Computed values

crystal; space group; case; functional; remark; result
monoclinic In1 S1; #12; -; r²SCAN+rVV10; -; "per-axis rms displacement of In atoms from equilibrium at 298 K 0.116 Å; per-axis rms displacement of S atoms from equilibrium at 298 K 0.108 Å"
monoclinic K3 O8 P2 Tb1; #11; temperature: 300 K; DFT (r2SCAN); -; "frequency below which phonons contribute 50% of κ_L 54 cm⁻¹; frequency below which phonons contribute 90% of κ_L 181 cm⁻¹"
tetragonal Cs1 Gd1 Te4; #125; -; r²SCAN+rVV10 and PBEsol; -; "high-frequency dielectric constant ε_∞ 11.1; lattice contribution to the static dielectric constant 2.91; RI 3.33; double refraction 1.489; below-gap reflectance 0.290; high-frequency polarizability α_∞ 41.1 Å³ per formula unit"
orthorhombic Al4 O7 Sr1; #31; -; DFT (r2SCAN); signs depend on the cell's orientation; "piezoelectric modulus d15 6.6 pC/N; piezoelectric modulus d24 26.1 pC/N; piezoelectric modulus d31 -1.2 pC/N; piezoelectric modulus d32 -1.7 pC/N; piezoelectric modulus d33 17.9 pC/N"
rhombohedral Hf1 S2; #166; p-type carriers; HSE06 + spin-orbit coupling; -; "600 K Seebeck coefficient when doped to 1e+18 carriers per cubic centimeter 678 uV/K; 600 K Seebeck coefficient when doped to 1e+19 carriers per cubic centimeter 480 uV/K; 600 K Seebeck coefficient when doped to 1e+20 carriers per cubic centimeter 282 uV/K; 600 K Seebeck coefficient when doped to 1e+21 carriers per cubic centimeter 102 uV/K"
monoclinic Ag1 O6 Tl1 V2; #15; p-type carriers; r²SCAN + spin-orbit coupling; The holes are so heavy that they may hop rather than move in bands, which the calculation assumes; "600 K Seebeck coefficient when doped to 1e+18 carriers per cubic centimeter 836 uV/K; 600 K Seebeck coefficient when doped to 1e+19 carriers per cubic centimeter 638 uV/K; 600 K Seebeck coefficient when doped to 1e+20 carriers per cubic centimeter 439 uV/K; 600 K Seebeck coefficient when doped to 1e+21 carriers per cubic centimeter 238 uV/K"
trigonal Bi2 Mg2 Yb1; #164; p-type carriers; r²SCAN + spin-orbit coupling; "The undoped crystal's own electrons and holes change the coefficient by 10 μV/K or more up to 10²¹ per cm³ at 300 K, up to 10²¹ at 600 K and up to 10²¹ at 900 K, and the second set's often at heavier doping and lower temperature too. Those values, of which some even have their sign reversed, hang on the overlap, and on giving electrons and holes the same relaxation time. r2SCAN can close a real gap; The holes are so heavy that they may hop rather than move in bands, which the calculation assumes"; "300 K Seebeck coefficient when doped to 1e+18 carriers per cubic centimeter -65 uV/K; 300 K Seebeck coefficient when doped to 1e+19 carriers per cubic centimeter -65 uV/K; 300 K Seebeck coefficient when doped to 1e+20 carriers per cubic centimeter -66 uV/K; 300 K Seebeck coefficient when doped to 1e+21 carriers per cubic centimeter -75 uV/K"
cubic O2 Si1; #217; -; DFT (r2SCAN); -; "per-axis rms displacement of Si atoms from equilibrium at 298 K 0.083 Å; per-axis rms displacement of O atoms from equilibrium at 298 K 0.123 Å"
rhombohedral Ba4 O6 Pt1; #167; -; DFT (r2SCAN); -; "E above hull 0.0 meV per atom; cohesion energy 5.17 eV/atom; mass density 7.25 g cm⁻³; formation energy with SOC -2.376 eV/atom"
SrCaZnSb2; Cmc21; holes; HSE06 + spin-orbit coupling; -; "300 K Seebeck coefficient when doped to 1e+18 carriers per cubic centimeter 340 uV/K; 300 K Seebeck coefficient when doped to 1e+19 carriers per cubic centimeter 157 uV/K; 300 K Seebeck coefficient when doped to 1e+20 carriers per cubic centimeter 62 uV/K"
monoclinic Cu1 Sc1 Te2; #12; n-type carriers; r²SCAN + spin-orbit coupling; The undoped crystal's own electrons and holes change the coefficient by 10 μV/K or more up to 10¹⁹ per cm³ at 300 K, up to 10²⁰ at 600 K and up to 10²⁰ at 900 K, and the second set's often at heavier doping and lower temperature too. Those values, of which some even have their sign reversed, hang on the gap, and on giving electrons and holes the same relaxation time. r2SCAN usually makes a gap too narrow. HSE06 gives these bands a gap of 0.48 eV; "600 K Seebeck coefficient when doped to 1e+18 carriers per cubic centimeter 46 uV/K; 600 K Seebeck coefficient when doped to 1e+19 carriers per cubic centimeter -19 uV/K; 600 K Seebeck coefficient when doped to 1e+20 carriers per cubic centimeter -232 uV/K; 600 K Seebeck coefficient when doped to 1e+21 carriers per cubic centimeter -122 uV/K"
tetragonal Si1 Y1 Zn3; #107; -; DFT (r2SCAN); -; "SC transition temperature (mu star = 0.10) 0.00 K; SC transition temperature (mu star = 0.16) 0.00 K"